First-principles data

| formula | space group | case | method | mean density of states in a window of roughly ±0.2 eV centred on EF [states/eV per atom] |
|---|---|---|---|---|
| Ru5Ni(100) | Pmn2_1 | slab thickness = 4.1 Å | DFT-PBE | 1.619 |
| TiSSe | P3m1 | 2D sheet, layer count 5 | optB88-vdW | 0.237 |